DFT results

## wurtzite GaN with Sc on 33.3% of the cation sites, (0001) film at -2% biaxial strain, one quasi-random Ga32Sc16N48 cell, uniform polarization reversal through the layered hexagonal structure
PBEsol results
remark: not checked against measurements
polarization switching barrier: 425.0 meV per formula unit
E<sub>reversed</sub> − E<sub>initial</sub> (dopants fixed in place): 0.6 meV per formula unit

## InGaZnO4 [P2/m], Ag on Ga's site, Ga and Zn ordered in rows, charge +1, spin 1/2, about Cs symmetry, nucleus: Ga with 5 O at 1.89 to 2.14 Å, 2.14 Å from the atom with the most spin
HSE06 results
C<sub>Q</sub>(⁶⁹Ga): 15.1 MHz
η<sub>Q</sub>: 0.30
atomic spin population (Voronoi partitioning): -0.006 electrons
PAW-sphere s spin population of the atom: -0.003 electrons
atomic p spin population ρ<sub>p</sub> (PAW sphere): -0.004 electrons

## bond cleavage in CH<sub>3</sub>NH* yielding CH<sub>2</sub>NH* + H* on ε-TaN(10-11) terminated by N atoms
RPBE//rev-vdW-DF2 results
forward activation barrier from the adsorbed reactant: 1.13 eV

## bare molybdenum(110), MoOCl4 adsorbed on a full inhibitor layer of acetic acid (bound by AcOH → C2H3O* + O* + ½ H2; 3.9 per nm²), less one molecule per cell,, lateral cell area: 1.54 nm²
optB88-vdW//r2SCAN+rVV10 results
remark: not checked against measurements
E<sub>ads</sub> of the molecule (negative = bound): -3.20 eV

## breaking of the Si-Si bond in SiH<sub>2</sub>-SiH<sub>2</sub> by OH⁻ in water (amorphous silicon modeled as the ring SiH<sub>2</sub>(SiH<sub>2</sub>)<sub>3</sub>), 1 M etchant, +3 explicit H2O, direct reaction, no adduct formed
PBE0-D3(BJ)/SMD//B3LYP-D4 results
remark: this method missed its lab check; the change with temperature is unreliable
log10 of the per-bond transition state theory rate in s⁻¹ at 80 °C in 1 M etchant: 3.2

## rhombohedral YOF, C dopant on an Y site (CY)
r²SCAN results
carbon Bader net charge at a total defect charge of +1: 2.33 e
carbon Bader net charge at a total defect charge of -1: 1.11 e
carbon Bader net charge at a total defect charge of -2: 0.49 e
carbon Bader net charge at a total defect charge of -3: -0.07 e

## gas-phase reaction InH3(PMe3) → InH3 + PMe3
ωB97M-V//PBE0-D3(BJ) results
remark: this method missed its lab check
bond dissociation enthalpy, ΔH_298: 81.2 kJ/mol
Gibbs energy change on reaction at 298 K and 1 bar: 42 kJ/mol
Gibbs energy change on reaction at 500 K and 1 bar: 14 kJ/mol
Gibbs energy change on reaction at 700 K and 1 bar: -15 kJ/mol

## amorphous In-Ga-Zn-O (In:Ga:Zn = 1:3:2), H atom (neighbours Ga at 1.57 Å (which has 3 O); nearest O at 2.48 and 2.65 Å) at an O vacancy holding one H (charge -1; as H on metal; the missing O was bonded to 1 In and 3 Ga; nearest metals Ga at 1.8 Å, Ga at 2.2 Å, In at 2.2 Å, Ga at 2.4 Å and Ga at 3.0 Å)
HSE06 on r2SCAN geometries results
remark: such values missed their lab check, which had only other elements; a learned potential made the glass; metals trap two of the electrons, and in HSE06 such forms are almost never as stable as charge +1; includes a lasting rearrangement of the glass
NQCC C_Q for ²H: 0.075 MHz
asymmetry parameter η of the electric field gradient tensor: 0.06

## wurtzite AlN doped with 50% Y on the cation sites, zero stress, single Al<sub>24</sub>Y<sub>24</sub>N<sub>48</sub> SQS, homogeneous polarization switching via the nonpolar h-BN-like phase
r2SCAN+rVV10 results
remark: this method missed its lab check; real films switch at far lower fields
intrinsic E<sub>c</sub> from the steepest slope of the path (forward): 15.1 MV/cm
backward intrinsic coercive field (maximum-slope estimate from the switching path): 15.8 MV/cm

## anatase TiO2 with 1 Mg for Ti and 2 Ta for Ti in 16 formula units, lowest arrangement found, stress-free
r2SCAN+rVV10 results
remark: this method missed its lab check; the rutile cell can't hold a distortion that may lower it; these methods wrongly put other TiO2 phases below rutile
energy difference ΔE relative to the rutile structure: 10.8 meV per formula unit

## gaseous InMe2(NEtMe), name: (ethylmethylamido)dimethylindium
ωB97M-V//ωB97X-D3(BJ) results
N 2p AO contribution to the ionized MO (vertical ionization): 72 %
H 1s AO contribution to the ionized MO (vertical ionization): 13 %
C 2p AO contribution to the ionized MO (vertical ionization): 6 %
In 5p AO contribution to the ionized MO (vertical ionization): 6 %
root-mean-square orbital radius r<sub>rms</sub> of the electron removed by vertical ionization: 1.6 Å

## P21/c monoclinic phase of HfO<sub>2</sub> with Ba dopants at 3.12% of cation sites and charge-neutralizing O vacancies at 1.56% of sites, film constrained in plane to the (111) net of the polar phase, biaxially strained by +1%, own lowest-energy orientation, alloy modeled by one Hf<sub>31</sub>BaO<sub>63</sub> SQS
r2SCAN+rVV10 results
CN_eff(Ba): 6.4
average bond length l<sub>av</sub> of Ba: 2.572 Å
CN_eff(Hf): 6.6
average bond length l<sub>av</sub> of Hf: 2.116 Å
CN_eff(O): 3.3
average bond length l<sub>av</sub> of O: 2.114 Å

## amorphous In-Ga-Zn-O (In:Ga:Zn = 2:1:2), In atom (neighbours O at 2.07, 2.11, 2.21, 2.27, 2.35 and 2.58 Å; nearest metal Zn at 3.04 Å; 5.05 Å from the defect) at an O vacancy holding one H (charge 0; as H on metal; the missing O was bonded to 1 In, 1 Ga and 1 Zn; nearest metals Ga at 1.8 Å, Zn at 1.9 Å, In at 2.7 Å, Zn at 3.0 Å and Zn at 3.3 Å)
r²SCAN results
remark: not checked against measurements; a learned potential made the glass; it may ionize in a larger cell; this method's Ga and In couplings were 30 to 70% too small in two measured radicals; the isotropic part lacks core polarization; this form is never the stable one in HSE06
isotropic ¹¹⁵In HFCC: 99.0 MHz
¹¹⁵In A-tensor principal value (smallest by absolute value): 97.0 MHz
principal value of A(¹¹⁵In) with the second-largest magnitude: 97.0 MHz
principal ¹¹⁵In hyperfine coupling constant of greatest magnitude: 104 MHz

## intermediate in the aqueous cleavage of the Nb-N bond of NbO(OH)2-NHNbO(OH)2 (a cluster model of the oxidised surface of a nitride of Nb) by HCl, 3 further explicit waters, etchant at 1 mol/L, its parts already together, a path on which the metal first binds the new group; at this point: with the bond whole and a new group other than water on the metal
B3LYP-D4/C-PCM results
Nb–N(leaving group) distance: 2.280 Å
new-bond length d(Nb–Cl): 2.500 Å
angle of the new bond relative to the bond to the leaving group: 81 degrees

## amorphous Al2O3 with 7.2 OH per nm², WF6 adsorbed on a full inhibitor layer of bis(dimethylamino)dimethylsilane (bound by SiMe2(NMe2)2 + H* → SiC4H12N* + C2H7N; 1.8 per nm²), less one molecule per cell,, 1.11 nm² cell, gas at 10 Pa
transition-state theory on HSE06-D3(BJ)//r2SCAN+rVV10 results
remark: not checked against measurements; one patch of a glass that a learned potential made; the slab has a lower form; with estimated vibrations
log₁₀ of the equilibrium fractional surface coverage of the undissociated molecule at 400 °C, reactions excluded: -6.2

## initially bare (10-10) surface of AlN after replacing 4.3 N per nm² with 3 F each, reaction N(surface) + 3/2 F2(g) → 3 F(surface) + 1/2 N2(g), lateral cell area of 0.93 nm²
rev-vdW-DF2//r2SCAN+rVV10 results
remark: not checked against measurements; a rebuilt layer, which a real surface needn't reach
average reaction energy from zero to this coverage: -12.51 eV